{"formula": "C3H5N5", "sg": "P21/c", "xc": "r2SCAN+rVV10 shifted to the HSE06 gap", "onset of direct absorption at 1 per μm [eV]": 5.18, "theoretical onset above band gap [eV]": 0.26, "onset of direct absorption at 10 per μm [eV]": 5.24, "direct absorption at 589 nm [per μm]": 0.00, "efficiency of an ideal solar cell 0.5 μm thick by direct absorption [%]": 0.0}
{"formula": "In2WO6", "sg": "P212121, #19", "xc": "r2SCAN meta-GGA", "shear modulus [GPa]": 61.6, "Young's modulus [GPa]": 164, "Poisson ratio": 0.33, "density [g/cm³]": 7.65, "hydrostatic bulk modulus [GPa]": 165, "universal anisotropy index": 0.12}
{"formula": "NH4Te2·NH3", "sg": "P1, #1", "xc": "r2SCAN+rVV10", "colour CIELAB (L*)": 53, "colour CIELAB (a*)": -7, "colour CIELAB (b*)": -9, "colour CIELAB (C*)": 11}
{"formula": "La2Cu2Sn3", "sg": "Cmcm", "xc": "r2SCAN meta-GGA", "interband ε2 (3 eV)": 15, "interband ε2 (5 eV)": 8.8}
{"formula": "K2BiNpS4", "sg": "P2/m, #10", "xc": "r2SCAN+rVV10 shifted to the HSE06 gap", "refractive index at long wavelengths": 2.45, "electronic permittivity": 6.00, "refractive index at 589 nm": 2.72, "birefringence at long wavelengths": 0.247, "birefringence at 589 nm": 0.461, "onset of direct absorption at 1 per μm [eV]": 1.91}
{"formula": "Hf6RhSn2", "sg": "P-62m, #189", "xc": "r2SCAN meta-GGA", "volume [Å³/atom]": 21.1}
{"formula": "Sr2Pd6As3", "sg": "P-62m", "xc": "r2SCAN meta-GGA", "volume [Å³/atom]": 19.4}
{"formula": "BaGaIO6", "sg": "P312", "xc": "r2SCAN meta-GGA", "volume [Å³/atom]": 14.9}
{"formula": "CaMgGa2Al", "sg": "I-4m2, #119", "xc": "r2SCAN meta-GGA", "remark": "metallic, and in good metals electrons carry most of the heat", "electronic thermal conductivity by Wiedemann Franz at 300 K [W/(m K)]": 63, "bulk over shear modulus": 1.26, "longitudinal sound speed [km/s]": 5.71, "transverse sound speed [km/s]": 3.54, "mean sound speed [km/s]": 3.91, "Debye temperature [K]": 423, "minimum lattice thermal conductivity [W/(m K)]": 0.94}
{"formula": "Fr4TcO5", "sg": "I4, #79", "xc": "r2SCAN meta-GGA", "nearest neighbours (Tc–O) [Å]": 1.75, "nearest neighbours (Fr–O) [Å]": 2.91}
{"formula": "Rh5Al2Si", "sg": "Pbam, #55", "xc": "r2SCAN meta-GGA", "absorption of a small sphere in water (400 to 700 nm) [μm²/μm³]": 13, "absorption of a small sphere in water (700 to 1350 nm) [μm²/μm³]": 3.9}
{"formula": "Ca3Rh2Si4", "sg": "C2/m, #12", "xc": "r2SCAN meta-GGA", "permittivity at 633 nm (ε1)": 2.0, "permittivity at 633 nm (ε2)": 15}
{"formula": "Ta2PtS5", "sg": "Cmcm, #63", "xc": "r2SCAN+rVV10", "mean Bader basin volume (Pt) [Å³]": 19.3, "mean Bader basin volume (Ta) [Å³]": 11.7, "mean Bader basin volume (S) [Å³]": 24.3}
{"formula": "Sc2Mo4Al3C3", "sg": "C2/c, #15", "xc": "r2SCAN meta-GGA", "states at the Fermi level [per eV per atom]": 0.60}
{"formula": "Li4Ba2SrAs4", "sg": "Immm, #71", "xc": "r2SCAN meta-GGA", "distance to the next valence band [eV]": 0.45}
{"formula": "LaAu2InAl", "sg": "P4/nmm, #129", "xc": "r2SCAN meta-GGA", "nearest neighbours (Au–Al) [Å]": 2.49, "nearest neighbours (Au–In) [Å]": 2.84, "nearest neighbours (La–Au) [Å]": 3.39}
{"formula": "Ti5Pd4Pt", "sg": "P4/mmm", "xc": "r2SCAN meta-GGA", "sizes of spin moments (with spin-orbit coupling, Ti) [μB]": 0.63}
{"formula": "RhAuBi2", "sg": "P-3m1, #164", "xc": "r2SCAN meta-GGA", "plasma frequency [eV]": 5.89, "rms Fermi velocity [×10⁵ m/s]": 7.40, "resistivity times mean free path [×10⁻¹⁶ Ω m²]": 11.0, "lowest plasma frequency [eV]": 4.61, "highest plasma frequency [eV]": 6.44, "resistivity times mean free path along best axis [×10⁻¹⁶ Ω m²]": 9.29}
{"formula": "Sr2Pt3", "sg": "Cmce", "xc": "r2SCAN meta-GGA", "interband ε2 (3 eV)": 9.9, "interband ε2 (5 eV)": 5.5}
{"formula": "BaAg2AsS4", "sg": "I222", "xc": "r2SCAN+rVV10", "remark": "elastically unstable", "elastic constant (C11) [GPa]": 87.1, "elastic constant (C12) [GPa]": 45.2, "elastic constant (C13) [GPa]": 34.4, "elastic constant (C22) [GPa]": 58.9, "elastic constant (C23) [GPa]": 27.7, "elastic constant (C33) [GPa]": 53.6}
{"formula": "LaW9O28", "sg": "P6mm, #183", "xc": "r2SCAN+U", "net spin moment (with spin-orbit coupling) [μB per formula unit]": 1.17}
{"formula": "YSnO2N", "sg": "P63cm", "xc": "r2SCAN with spin–orbit coupling", "valence spin splitting [meV]": 0.00, "conduction spin splitting [meV]": 0.00}
{"formula": "lanthanum fluoroselenide", "sg": "P63/mmc, #194", "xc": "r2SCAN meta-GGA", "distance to the next valence band [eV]": 0.00}
{"formula": "Y4CSe", "sg": "C2/c", "xc": "r2SCAN meta-GGA", "plasma frequency [eV]": 1.79, "rms Fermi velocity [×10⁵ m/s]": 2.40, "resistivity times mean free path [×10⁻¹⁶ Ω m²]": 39.4, "lowest plasma frequency [eV]": 0.81, "highest plasma frequency [eV]": 2.37, "resistivity times mean free path along best axis [×10⁻¹⁶ Ω m²]": 22.4}